Computed values

B hop along Si3+–O–Si4+ bridge no. 5 (bridging angle 137°) in Si(001)–SiO2 interface model B | HSE06 | defect formation energy relative to the atom in c-Si 2.95 eV
oxygen adlayer on Sc(0001) | the mean of r²SCAN and BEEF-vdW | adsorption energy E_ads of O at 1/4 monolayer -6.50 eV | adsorption energy E_ads of the O added between 1/4 and 1/2 ML -6.46 eV | differential O chemisorption energy (1/2 → 1 ML) -6.43 eV | ω⊥ of adsorbed O at θ = 1/4 ML 283 cm-1 | surface–subsurface layer swap energy with adsorbed O 0.00 eV per atom
exchange channel of the reaction between (HO)3Si–OCH3 and COF2 | CCSD(T) at the basis limit | energy barrier 0.942 eV
substitutional In on Si site 1 of plane 3, with 4 Si nearest neighbors, in sample 7 of an amorphous Ti0.50Si0.50 contact to Si | r²SCAN (VASP, unrelaxed) | energy change on segregation from the bulk -0.71 eV | electron Schottky barrier shift ΔφBn 0.429 eV
oxygen on a monolayer of Ru on Pt(111), after 260 L of O2 at 200 K | kinetic Monte Carlo on r²SCAN (VASP) | O adatom coverage 0.89 ML
gallium impurity occupying germanium site 3 in plane 4, surrounded by 1 Ge and 3 Si, at an amorphous Ti0.50(Si,Ge)0.50 contact on Si0.5Ge0.5 (sample 4) | r²SCAN (VASP, unrelaxed, k points: 2) | energy change on segregation from the bulk -0.24 eV | electron Schottky barrier shift ΔφBn 0.601 eV
the reaction of HF with H2Si in an H-capped Si3O3 ring | MP2 (PySCF) | energy barrier 0.771 eV
S-on-Si substitution with 5 Ti and 3 Si neighbours in the film of the a-Ti0.50Si0.50-on-Si contact (site 2, sample 1) | r²SCAN (our DFT code, on VASP's structure) | energy change on segregation from the bulk -1.73 eV | electron Schottky barrier shift ΔφBn 0.047 eV
oxygen adsorbed on a Cu bilayer on Co(0001) at a strain of +5% | the mean of r²SCAN and BEEF-vdW | adsorption energy E_ads of O at 1/4 monolayer -1.75 eV | adsorption energy E_ads of the O added between 1/4 and 1/2 ML -0.43 eV | differential O chemisorption energy (1/2 → 1 ML) 1.03 eV | surface–subsurface layer swap energy with adsorbed O 0.00 eV per atom
O-covered Zr(0001) prepared by dosing 30 L of O2 at 400 K | kinetic Monte Carlo on r²SCAN (VASP) | O adatom coverage 0.48 ML
phosphorus impurity occupying germanium site 3 in plane 3, surrounded by 3 Ge and 1 Si, at an amorphous Ti0.33(Si,Ge)0.67 contact on Si0.5Ge0.5 (sample 3) | HSE06+SOC | energy change on segregation from the bulk -0.4 eV | electron Schottky barrier shift ΔφBn -0.839 eV
Σ9(114) grain boundary in Rh with P at interstitial site 2, B at interstitial site 3 and B at the tight substitutional site | r²SCAN (CP2K, on a learned potential's structure, mesh ang: 28, transmission mesh ang: 130) | specific resistance 0.732 fΩ m²
Si diffusion via O–Si⁴⁺–O at the SiO2/Si(110) interface (model B, hop around site 9, ∠Si–O–Si = 130° and 122°) | HSE06 (VASP, on relaxed structures, hybrid on mesh: True) | defect formation energy relative to the atom in c-Si 3.95 eV
oxygen adsorbed on Ni(111) strained by -2.5% | the mean of r²SCAN and BEEF-vdW | adsorption energy E_ads of O at 1/4 monolayer -2.25 eV | adsorption energy E_ads of the O added between 1/4 and 1/2 ML -1.09 eV | differential O chemisorption energy (1/2 → 1 ML) 0.58 eV | work function shift at 1/4 ML coverage 0.94 eV | ω⊥ of adsorbed O at θ = 1/4 ML 529 cm-1 | surface–subsurface layer swap energy with adsorbed O 0.00 eV per atom
Sb for Si in plane 3 (site 1, with 2 Ge and 2 Si as neighbours) at a contact of amorphous Ti0.50(Si,Ge)0.50 on Si0.5Ge0.5, sample 1 | r²SCAN | dopant-induced volume change 8.39 Å3 | residual energy after dopant removal 0.0013 eV | absolute residual ΔV after dopant removal 0.14 Å3
B for Si in plane 4 (site 4, with 4 Si as neighbours) at a contact of amorphous Ti0.33Si0.67 on Si, sample 4 | r²SCAN (our DFT code, unrelaxed) | energy change on segregation from the bulk 0 eV | electron Schottky barrier shift ΔφBn 0.960 eV
a Σ7(123) grain boundary in W with B in hole 2 | r²SCAN | per-defect segregation energy -3.48 eV | grain-boundary energy γGB -0.43 J/m^2 | grain boundary expansion 0.503 angstrom
ruthenium (11-22) grain boundary containing interstitial carbon (site 1) and interstitial oxygen (site 3) | r²SCAN | per-defect segregation energy -0.85 eV | grain-boundary energy γGB -0.36 J/m^2 | grain boundary expansion 0.705 angstrom | specific resistance 0.827 fΩ m²
substitutional B on Si site 1 of plane 1, with 4 Si nearest neighbors, in sample 3 of an amorphous Ni0.50Si0.50 contact to Si | r²SCAN (VASP, relaxed) | energy change on segregation from the bulk -0.17 eV | electron Schottky barrier shift ΔφBn 0.099 eV | dopant-induced volume change -16.0 Å3
O2 on O/V(110) (3/8 ML O*, remote from the pair) | r²SCAN (VASP) | O2 dissociation barrier 0.00 eV | dissociative chemisorption energy ΔE_diss of O2 -9.44 eV | surface work function (WF) before interaction with the incident O2 4.84 eV
(21-30) grain boundary in ruthenium with nitrogen occupying interstitial position 1 | PET-MAD (a learned potential) | per-defect segregation energy -1.26 eV | grain boundary expansion 0.319 angstrom
W Σ7(123) GB with interstitial H at site 2 | r²SCAN (VASP, on a learned potential's structure, cutoff ev: 450, mesh ang: 32, semicore: True) | per-defect segregation energy -1.03 eV | grain-boundary energy γGB 1.69 J/m^2
pathway for Al(CH3) insertion into the H3CH2Si-NH2 bond | CCSD(T) (Psi4, basis: cc-pV(T+d)Z) | net energy change from reactants to products -147.07 kJ/mol
O adsorbed on monolayer Tc on Ir/W(110) under -4% strain | the mean of r²SCAN and BEEF-vdW | adsorption energy E_ads of O at 1/4 monolayer -5.87 eV